Calculated properties

A thin film exposing the (100) face of Bi1 In1 Sn1 (approximately 9 Å thick) was studied in DFT (PBEsol), where its unit-cell edge length a equals 3.581 Å, its unit cell dimension b equals 12.90 Å, its average nearest-neighbor distance equals 3.209 Å and its z_max − z_min of the atomic positions equals 7.282 Å.